| Compound | Space group | Case | Theory | Remark | Result | experiment |
|---|---|---|---|---|---|---|
| InGaNAs | P3m1 | -1.2% uniaxial strain along [0001] | DFT-PBEsol | - | DOS near EF (about ±0.2 eV) 0.103 states/eV per atom; strain energy per atom 1.421 meV atom⁻¹; applied uniaxial stress (σ > 0 for tension) -1.907 GPa | - |
| trigonal Ga2PSb | P3m1 | - | DFT-PBEsol | doubtful | DOS near EF (about ±0.2 eV) 0.055 states/eV per atom | - |
| monoclinic CrTaP8 | C2 | - | DFT-PBEsol | - | DOS near EF (about ±0.2 eV) 0.254 states/eV per atom | - |
| rock-salt LaSe | - | - | DFT-PBEsol | - | DOS near EF (about ±0.2 eV) 0.642 states/eV per atom; average Fermi velocity 6.416 10⁵ m/s | - |
| 2H-VSe2 | P63/mmc | - | PBE+D3(BJ) | - | DOS near EF (about ±0.2 eV) 0.386 states/eV per atom; spin polarization around the Fermi energy -31.94 %; largest atomic spin magnetic moment 0.831 μB; energy relative to the 1T phase -5.19 meV atom⁻¹ | - |
| tetragonal MnTiSr2O6 | P4/mmm | - | DFT-PBEsol | not the ground state; doubtful | DOS near EF (about ±0.2 eV) 0.082 states/eV per atom; spin polarization around the Fermi energy 98.10 % | - |
| RbCuScN2 | P-4m2 | +3% uniaxial strain along [100], other dimensions held | DFT-PBE | - | DOS near EF (about ±0.2 eV) 0.532 states/eV per atom; spin polarization around the Fermi energy 19.72 %; largest atomic spin magnetic moment 0.189 μB; strain energy per atom 4.670 meV atom⁻¹; applied uniaxial stress (σ > 0 for tension) 2.729 GPa | - |
| tetragonal Ta2LaCeS2 | P4mm | - | DFT (LDA) | - | DOS near EF (about ±0.2 eV) 1.305 states/eV per atom | - |
| cubic SnTe | Fm-3m | at the lattice parameters of GeTe | DFT-PBE | doubtful | DOS near EF (about ±0.2 eV) 0.129 states/eV per atom | - |
| Hf4SSeTe6 | - | 2D form | r2SCAN+D3(BJ) | - | DOS near EF (about ±0.2 eV) 0.147 states/eV per atom | - |
| MoReSe4 | - | 2D form | LDA (VWN) | - | DOS near EF (about ±0.2 eV) 0.475 states/eV per atom | - |
| CuFeO4 | - | 2D form | DFT (LDA) | - | DOS near EF (about ±0.2 eV) 0.448 states/eV per atom; spin polarization around the Fermi energy 12.24 %; largest atomic spin magnetic moment 1.930 μB | - |
| monoclinic Ni3PtGe4 | Pm | at the lattice parameters of PtNi3Si4 | DFT-PBEsol | - | DOS near EF (about ±0.2 eV) 0.278 states/eV per atom | - |
| trigonal ZrHf2Se4Te2 | P3m1 | - | r2SCAN+D3(BJ) | - | DOS near EF (about ±0.2 eV) 0.173 states/eV per atom | - |
| NbCrN2 | P-6m2 | - | MS2 | - | DOS near EF (about ±0.2 eV) 0.480 states/eV per atom; average Fermi velocity 1.862 10⁵ m/s; spin polarization around the Fermi energy 80.02 %; largest atomic spin magnetic moment 0.950 μB | - |
| As2PI | R-3m | at 4.5 GPa | LAK | - | DOS near EF (about ±0.2 eV) 0.458 states/eV per atom; average Fermi velocity 9.010 10⁵ m/s | - |
| orthorhombic PtIrW2 | Pmm2 | - | MS2 | - | DOS near EF (about ±0.2 eV) 0.474 states/eV per atom; average Fermi velocity 5.309 10⁵ m/s | - |
| tetragonal Ru2WTi | P4/mmm | biaxial ε∥ = -1.5%, (001) plane | DFT-PBE | - | DOS near EF (about ±0.2 eV) 0.695 states/eV per atom; average Fermi velocity 4.786 10⁵ m/s | - |
| L12 FePt3 | Pm-3m | - | DFT (LDA) | not the ground state | DOS near EF (about ±0.2 eV) 1.218 states/eV per atom; average Fermi velocity 2.754 10⁵ m/s; spin polarization around the Fermi energy -41.72 %; largest atomic spin magnetic moment 3.175 μB | ordered moment = 3.3 μB (for Fe) |
| tetragonal PbCdMnFe | P4mm | at 1.5 gigapascals | DFT (LDA) | - | DOS near EF (about ±0.2 eV) 0.863 states/eV per atom; average Fermi velocity 2.632 10⁵ m/s; spin polarization around the Fermi energy -65.73 %; largest atomic spin magnetic moment 3.817 μB | - |
| rhombohedral Sn2LaPbO6 | R32 | - | r2SCAN+D3(BJ) | - | DOS near EF (about ±0.2 eV) 0.137 states/eV per atom | - |
| orthorhombic Cu2NbTi | Pmm2 | - | optB86b-vdW | - | DOS near EF (about ±0.2 eV) 0.730 states/eV per atom; average Fermi velocity 3.810 10⁵ m/s | - |
| NaCl-type YAs | - | - | optB88-vdW | - | DOS near EF (about ±0.2 eV) 0.104 states/eV per atom | - |
| VS2 | - | 2D form, -1.2% in-plane biaxial strain | DFT (LDA) | doubtful | DOS near EF (about ±0.2 eV) 0.767 states/eV per atom; largest atomic spin magnetic moment 0.000 μB | - |
| tetragonal Sn3Ge2 | P4/mbm | +1% strain applied along the [110] axis | DFT-PBE | - | DOS near EF (about ±0.2 eV) 0.494 states/eV per atom | - |
| monoclinic Pt3WSi4 | Pm | - | DFT-PBEsol | - | DOS near EF (about ±0.2 eV) 0.424 states/eV per atom | - |
| Zn5Sn | R32 | at 5 GPa | DFT (LDA) | - | DOS near EF (about ±0.2 eV) 0.242 states/eV per atom | - |
| Zr2CoNiIn | Cmmm | - | DFT-PBEsol | - | DOS near EF (about ±0.2 eV) 0.707 states/eV per atom | - |
| MoTaS4 | - | 2D form, -1.6% in-plane biaxial strain | optB86b-vdW | - | DOS near EF (about ±0.2 eV) 0.497 states/eV per atom | - |
| rhombohedral NiCoMoSi3 | R3m | biaxial ε∥ = -0.8%, (0001) plane | DFT-PBEsol | - | DOS near EF (about ±0.2 eV) 0.593 states/eV per atom; strain energy per atom 1.402 meV atom⁻¹; average in-plane stress (tensile positive) -2.427 GPa | - |
| trigonal ZrHf2S5Te | P3m1 | biaxial ε∥ = +2.4%, (0001) plane | PBE+D3(BJ) | doubtful | DOS near EF (about ±0.2 eV) 0.135 states/eV per atom | - |
| orthorhombic Pt7Ir | Cmmm | biaxial ε∥ = -1.5%, (001) plane | RPBE | - | DOS near EF (about ±0.2 eV) 1.614 states/eV per atom | - |